Computed values

- NiPbCl6 (space group R-3): optB88-vdW lowest optical-branch frequency at the BZ center (negative for an imaginary mode) 59.87 cm-1
- FeCo9Pd2 (space group P3m1): PBEsol mean atomic volume 11 Å^3/atom
- Ti3VAl2N2 (space group P-6m2): rSCAN N(E) within ~0.4 eV of EF 0.489 states/eV per atom
- La4Ni3PtO10 (space group P-1), ε_biax = -3% in the (001) plane, all other strains zero: HSEsol largest local magnetic moment (spin contribution) 1.694 Bohr magnetons
- LaZnAl (space group P63mc): r2SCAN (remark: doubtful: the average over energy may be far from the value at the Fermi level itself, and can even change the other way) N(E) within ~0.2 eV of EF 0.145 states/eV per atom
- BiMoN3 (space group Ama2): LDA mean atomic volume 15 Å^3/atom
- EuNi4Sb2 (space group P42/mnm): HSE06 (remark: doubtful: it includes the strain energy of another functional's geometry) ΔE (vs. R-3m phase) 74.00 meV/atom
- Co2Ir2CuRu2 (space group Pm): r2SCAN theoretical bandgap energy 0.0 eV
- Mg2GaAl3O8 (space group R3m): r2SCAN formation energy per atom -3.1 eV/atom
- Ag2MnI6 (space group Fm-3m): r2SCAN magnetic moment 0.4 μB/atom
- Ta6PdPt (space group Pm-3), -1.6% strain applied along the [111] axis: PBEsol mean atomic volume 17 Å^3/atom
- CsTlRuBr6 (space group P4/nmm): PBEsol+DMFT largest screened d-shell local moment in the paramagnetic phase 1.738 Bohr magnetons, largest unscreened (instantaneous) d-shell local moment 2.135 Bohr magnetons
- V5RuGe2 (space group P-4m2): HSE06 N(E) within ~0.2 eV of EF 0.384 states/eV per atom
- MoRuIrO6 (space group P-3m1), under 6 GPa: PBEsol+DMFT theoretical bandgap energy 0.0 eV
- C9H6AuClN3PS3 (space group P-1), under 6 GPa: rVV10 (remark: doubtful: the cell isn't fully relaxed) theoretical bandgap energy 2.3 eV
- SrCuSeF (space group P4/nmm): LDA electron effective mass m* 0.24 mₑ
- MnFe4Pt3 (space group Pm): BLYP N(E) within ~0.4 eV of EF 0.967 states/eV per atom, largest local magnetic moment (spin contribution) 2.776 Bohr magnetons
- Tl3SbF6 (space group R3): HSE06 ρ 6.628 g/cm^3, mean nearest-neighbour distance 2.329 Å, a 6.852 Å, length of lattice vector c 15.69 Å, mean distance d_avg of the 6 nearest atoms from the Tl site 2.844 Å
- HfNb2Sn (space group P21/m): TM mean atomic volume 20 Å^3/atom
- Br (space group Cmce): GW (G0W0@HSE06) theoretical lowest direct bandgap 3.751 eV
- Ga3AlSe3S (space group P3m1): r2SCAN+D3(BJ) median photon energy hν for optical transitions 5.495 eV
- NiO (space group R-3m): PBEsol a 2.923 Å, length of lattice vector c 7.087 Å, ρ 7.096 g/cm^3, mean nearest-neighbour distance 2.060 Å, shortest Ni nearest-neighbour distance 2.060 Å, maximum distance from Ni to its first-shell neighbors 2.060 Å [observed: a = 4.18 Å (NaCl type, rhombohedrally distorted), density = 6.79 g/cm³ (trigonal, 296 K, X-ray density)]
- Cd6Au (space group R-3), on the lattice of Cd6Cu: HSE06 theoretical bandgap energy 0.0 eV
- TaMnPd6 (space group P4/mmm), under 10 GPa: PBEsol elastic stiffness coefficient c13 204.4 GPa, elastic stiffness coefficient c33 345.6 GPa, elastic stiffness coefficient c44 144.9 GPa, largest local magnetic moment (spin contribution) 3.971 Bohr magnetons, Poisson's ratio from the Hill-averaged bulk and shear moduli 0.313, polycrystalline longitudinal sound velocity 5.561 km/s
- Pt5PdCo6 (space group Immm), +1.6% biaxial strain in the (001) plane: r2SCAN mean atomic volume 13 Å^3/atom
- n-butane (C4H10), biaxially strained by -2.4% in the (001) plane: HSE06+D3 theoretical bandgap energy 8.5 eV
- RbMnCl3 (space group P4/mbm), parallel (FM) spin order: LDA+U largest local magnetic moment (spin contribution) 4.579 Bohr magnetons [observed: RbMnCl3 (phase not stated): ordered moment = 4.2 μB (for Mn, 4.2 K, from (102) magnetic line, neutron diffraction)]
- Na4ZnBi2 (space group R-3m): PET-MAD-S 1.6+D3(BJ) (machine-learned potential) lowest optical-branch frequency at the BZ center (negative for an imaginary mode) 11.59 cm-1
- TiTaNb (space group P3m1): sX-LDA theoretical bandgap energy 0.0 eV
- Mn4P3 (space group C2/m), under 9 GPa: r2SCAN magnetic moment 1.3 μB/atom
- Bi2O2S (space group Pnnm), biaxially strained by +0.5% in the (100) plane: r2SCAN strain energy per atom 0.310 meV/atom, direction-averaged in-plane stress σip (positive for tension) 0.736 GPa
- P (space group R-3m), under 6 GPa: HSE06+D3 theoretical lowest direct bandgap 1.788 eV, hole effective mass (harmonic mean over directions) 0.617 mₑ [observed: P (A17, Cmce) at ambient pressure: band gap = 0.3 eV; P (black phosphorus, orthorhombic, Cmce) at ambient pressure: hole mass = 0.238 m_e (single crystal, cyclotron mass in the a-c plane, field along b)]